First-principles data

compound; symmetry; case; method; calculated Eg [eV]
Pd3ZnO6; Cmmm; -1.5% uniaxial strain along [010]; PBEsol+DMFT; 0.85
Pt5Ge; C2/m; -; BEEF-vdW; 0.00